First-principles data

crystal; symmetry; case; theory; remark; result
the gas-phase dissociative electron attachment e⁻ + CFI2 → CFI + I⁻; -; -; CCSD(T)//ωB97X-D3(BJ); not checked against measurements; 0 K thermochemical threshold energy -1.59 eV
reaction Zn(C2H5)(hfac)* → Zn(hfac)* + C2H5* on Cu(111); -; hfac: hexafluoroacetylacetonate; optB88-vdW//rev-vdW-DF2; the same calculation in rev-vdW-DF2 missed its lab check; "barrier height from the adsorbed reactant to the transition state 0.31 eV; TS energy vs. gas-phase reactant -1.07 eV"
O_i in a-In-Ga-Zn-O (In:Ga:Zn = 1:4:1); -; at a site where it rests at charge 0 as a peroxide ion, with O bonded to Ga at 2.06 Å, In at 2.26 Å, Zn at 2.29 Å, and O bonded to Ga at 1.97 Å, In at 2.17 Å, Fermi level at the conduction band minimum, against ½O2; r2SCAN; "a learned potential made the glass; not checked against measurements, and a related check on crystals missed; one site in one model"; "formation energy in charge state 0 0.87 eV; formation energy in charge state -2 -0.93 eV"
[MoO2F3(OH)]²⁻ anion in water; -; distorted octahedral coordination, spin singlet; B3LYP-D4/C-PCM with no outer waters; -; "shortest Mo–F bond length 1.977 Å; d_max(Mo–F) 2.075 Å; shortest bond length from Mo to oxo 1.722 Å; longest bond length from Mo to oxo 1.727 Å; Mo–OH bond length 1.963 Å"
N_O in amorphous In-Ga oxide (In:Ga = 2:1); -; charge +1, as N bonded to an O, with O bonded to In at 2.20 Å, In at 2.28 Å, In at 2.32 Å, and N bonded to Ga at 1.94 Å, In at 2.12 Å, In at 2.16 Å; r2SCAN; a learned potential made the glass; "O–N bond length 1.536 Å; harmonic wavenumber of the highest localised defect vibration (host immobilised) 794 cm⁻¹; Bader charge of that O -0.90 e; Bader charge of that N -0.90 e"
Si-terminated bare CoSi2(111) surface (outermost trilayer Si-Co-Si); -; F atom (bonded to C) of intact adsorbed CF, at a coverage of 0.91/nm²; RPBE ΔSCF on r2SCAN+rVV10 geometries; "not checked against measurements; at best metastable, as a reacted form is lower; a bond of the surface opens"; ΔBE(F 1s) vs. F bonded to H in HF(g) (adsorbate-free surface work function Φ added) -4.38 eV
reaction acac* → CH3C(CH)O* + CH3CO* on Mo(110); -; acac: acetylacetonate; harmonic transition-state theory on RPBE//rev-vdW-DF2; -; "log10 of the rate constant of the forward reaction in s⁻¹ at 200 °C 8.9; log10 of the rate constant of the forward reaction in s⁻¹ at 300 °C 9.7; log10 of the rate constant of the forward reaction in s⁻¹ at 400 °C 10.2; log10 of the reverse rate constant in s⁻¹ at 300 °C, per site at unit coverages 4.0"
In2O3 (Ia-3) with Nb on 3.12% of the In sites (9.5×10²⁰ cm⁻³); -; periodic array of neutral dopants, site beside 6 O, at the undoped r2SCAN lattice, site symmetry 2, no spin-orbit coupling; TASK on r2SCAN geometries; "the same calculation in HSE06 missed its lab check; another form is close in energy, and other methods may prefer it; its carriers are neither clearly free nor bound"; calculated change in Eg with doping (host-like valence edge to host-like conduction edge) 0.028 eV
hydroxylated m-ZrO2(-111) surface (4.5 bridging OH/nm²); -; "reaction Zr(NMe2)4 → Zr(NMe2)3* + NMe2* (Zr(NMe2)4 = tetrakis(dimethylamido)zirconium) at a full inhibitor layer of acetic acid (bound by AcOH + OH* → C2H3O2* + H2O; 4.5 per nm²), less one molecule per cell,, cell footprint 1.33 nm², gas pressure set to 10 Pa"; transition-state theory on rev-vdW-DF2//r2SCAN+rVV10; "not checked against measurements; from a constrained structure, not a true saddle; in the adsorbed product the ligand only bridges to the surface; the product can fall back, so it assumes a further step that takes 1 s; with estimated vibrations"; "log10 of the net turnover frequency in s⁻¹ at 150 °C, neglecting competing reactions -25.0; log10 of the net turnover frequency in s⁻¹ at 250 °C, neglecting competing reactions -24.3; log10 of the net turnover frequency in s⁻¹ at 350 °C, neglecting competing reactions -23.8"
Al(N(CH3)2)3* + TiBr4* → Al(N(CH3)2)3Br* + TiBr3* on the Al-terminated Al3Ti(110) surface; -; -; harmonic transition-state theory on optB88-vdW//rev-vdW-DF2; "the same calculation in rev-vdW-DF2 missed its lab check on barriers; the program warned about an electronic state"; "log10 of the forward rate constant in site⁻¹ s⁻¹ at 200 °C and unit coverages 2.1; log10 of the forward rate constant in site⁻¹ s⁻¹ at 300 °C and unit coverages 4.1; log10 of the forward rate constant in site⁻¹ s⁻¹ at 400 °C and unit coverages 5.5; log10 of the reverse rate constant in s⁻¹ at 300 °C, per site at unit coverages 8.0"
gas-phase bond cleavage in CoH2F⁻ yielding CoHF + H⁻; -; -; ωB97M-V//ωB97X-D3(BJ); "not checked against measurements; a structure keeps a stray imaginary mode"; dissociation energy at 0 K 3.07 eV
SiCl3CH2CHCH2 on the Si-terminated PtSi(011) surface (axes b < a < c); -; -; r2SCAN+rVV10//rev-vdW-DF2; the same calculation in rev-vdW-DF2 missed its lab check on binding energies; "adsorption Gibbs free energy ΔG_ads(T, p) at T = 200 °C and p = 10 Pa, harmonic approximation -0.59 eV; adsorption Gibbs free energy ΔG_ads(T, p) at T = 300 °C and p = 10 Pa, harmonic approximation -0.28 eV; adsorption Gibbs free energy ΔG_ads(T, p) at T = 400 °C and p = 10 Pa, harmonic approximation 0.03 eV"
Zr2Zn; I4/mmm; r2SCAN structure; HSE06 + Boltzmann transport with a constant mean free path; "not checked against measurements; the lattice has imaginary phonons at 295 K in one or more functionals"; "[ρ(B) − ρ(0)]/ρ(0) (orbital, B ⊥ J, mean of three axes, Bλ = 100 T nm) 0.81 %; [ρ(B) − ρ(0)]/ρ(0) (orbital, B ⊥ J, mean of three axes, Bλ = 1000 T nm) 32 %; three-axis-averaged longitudinal orbital magnetoresistance at Bλ = 100 T·nm 0.42 %; three-axis-averaged longitudinal orbital magnetoresistance at Bλ = 1000 T·nm 19 %"
cleavage of a bond to H in SiHOCH(CH2N(CH3)2)(CH3)* forming SiOCH(CH2N(CH3)2)(CH3)* and H* on nickel (111); -; -; optB88-vdW//rev-vdW-DF2; not checked against measurements; reaction energy at infinite separation of the adsorbed species -0.37 eV
In_4 cluster on α-cristobalite SiO2(101) with 4.9 single silanols per nm²; -; adsorbed without reacting with the surface; HSE06+D3(BJ)//r2SCAN+rVV10; "the same calculation in r2SCAN+rVV10 missed its lab check; a larger cell may hold a lower, longer shape; the flat form isn't level"; energy of the heaped or upright form less the flat-lying form 0.55 eV
CHNH* → CH* + NH* on hex. MoSi2(10-11) (Si-term.); -; -; optB88-vdW//rev-vdW-DF2; not checked against measurements; reaction energy at infinite separation of the adsorbed species -0.34 eV
Ti–Nb pair (neutral atoms, isolated); -; most stable electronic state found within the spin-unrestricted approach; scalar-relativistic r2SCAN; -; "expectation value of S² at a separation of 1.2 Å 0.75; expectation value of S² at a separation of 1.3 Å 0.75; expectation value of S² at a separation of 1.4 Å 0.75; expectation value of S² at a separation of 1.5 Å 0.75; expectation value of S² at a separation of 1.6 Å 1.76; expectation value of S² at a separation of 1.8 Å 3.77"
Al on In's site with added H near the interface of amorphous HfO2 on amorphous In3GaZn2O8; -; 3.3 Å into the amorphous In3GaZn2O8 from interface 1; r2SCAN; "one site in one model; not checked against measurements"; "E_bind of H (isolated-atom reference, positive = stable against loss of the atom), same charge +1 with and without the atom 4.65 eV; hydrogen binding energy (positive when bound, relative to the free atom) for EF at the top of the valence band of amorphous In3GaZn2O8 4.04 eV; energy gain on capture of a free H atom (positive if bound), Fermi level at the centre of the a-In3GaZn2O8 gap 3.45 eV; energy required to remove the H atom to a free atom, with the Fermi level at the CBM of amorphous In3GaZn2O8 2.86 eV"
amorphous multicomponent oxide with In, Ga and Zn cations in a mole ratio of 2:1:1; -; "In atom (bonded to 5 O; 2.65 Å from the defect) at interstitial H (charge +1; as a hydroxyl; nearest metals Ga at 2.4 Å, In at 2.7 Å, In at 2.8 Å, Ga at 2.9 Å and Zn at 3.0 Å)"; r2SCAN; "such values missed their lab check, which had only other elements; a learned potential made the glass"; "¹¹⁵In quadrupolar coupling constant C_Q 235 MHz; asymmetry parameter η of the electric field gradient tensor 0.83"
the gas-phase dissociation Mo(PF3) → Mo + PF3; -; -; B2GP-PLYP-D3(BJ)//ωB97X-D3(BJ); "not checked against measurements; a ground state's spin is unsure"; BDE(0 K) 0.27 eV
α-Ga2O3; R-3c; Zr at the Ga position (ZrGa); DD-RSH-CAM + a hydrogenic model with r2SCAN's band mass; "less sure for a partly filled d or f shell; the host's gap may be too wide; this method missed its lab check"; "(0/1+) CTL above the VBM 5.89 eV; (0/1+) CTL below the CBM 0.02 eV"
gaseous WO(NH2)2; -; name: diamidooxotungsten; binary-encounter-Bethe (BEB) theory on Hartree-Fock orbitals with an ωB97M-V threshold; "not checked against measurements; Hartree-Fock's electronic state may differ from DFT's"; "Maxwellian EII rate coefficient at kT_e = 2 eV 8.2e-16 m³/s; Maxwellian EII rate coefficient at kT_e = 3 eV 4.2e-15 m³/s; Maxwellian EII rate coefficient at kT_e = 5 eV 2e-14 m³/s; Maxwellian EII rate coefficient at kT_e = 10 eV 8.7e-14 m³/s"
the aqueous reaction Si(CH3)(OSiH3)3 + H2O2 → Si(CH3)(OOH)(OSiH3)2 + SiH3(OH); -; undissociated molecules at 1 mol/L in pure water, no explicit solvent; LC-ωPBE-D3(BJ)/SMD//B3LYP-D4; checked against only a few measurements; Gibbs free energy change for the reaction at 25 °C 33.8 kJ/mol
the gas-phase dissociative ionization e⁻ + MoSCl4 → MoCl4⁺ + S + 2 e⁻; -; -; PBE0-D3(BJ)//ωB97X-D3(BJ); not checked against measurements; 0 K thermochemical threshold energy 11.51 eV